Computed values

| crystal | system | theory | remark | result |
|---|---|---|---|---|
| dried a-SiO2 slab with a free OH coverage of 1.4 nm⁻² and strained Si exposed at the surface | Si atom (in C3H9Si; bonded to 3 C, and to O of the surface) of reacted SiHMe3 (split into C3H9Si (on O) and H (on Si)), coverage 0.69 × 10¹⁴ cm⁻² | r2SCAN on r2SCAN+rVV10 geometries | one small patch, and a learned potential made the glass; the surface is metastable, as it has a lower form; other products may be lower | Bader atomic charge q(Si) in the electronic ground state 2.90 e; final-state partial charge on Si from Bader analysis, including the charge of the core hole 2.25 e; core-hole-induced increase in the adsorbate's Bader electron count (overestimates CT) 0.20 |
| Si(100)-(2×1), with one Cl on each dimer atom | surface Si atom (bonded to Cl and 2 Si, and to C of the adsorbate; 1.9 Å below the adsorbate-free surface's top heavy atom; one of 2 alike) beside reacted CF2 (inserted into a surface Si-Si bond), coverage 0.85 per nm² | r2SCAN on r2SCAN+rVV10 geometries | other products may be lower | Bader atomic charge q(Si) in the electronic ground state 1.26 e; final-state partial charge on Si from Bader analysis, including the charge of the core hole 0.18 e |
| β-Si3N4 | Bi substitutional on Si (BiSi), charge +1, atom: Si with 4 N at 1.73 to 1.77 Å, 3.8 Å from the defect | r2SCAN | - | ground-state q_Bader(Si) 3.08 e; Bader charge difference Δq of Si (defective minus pristine crystal) 0.00 e |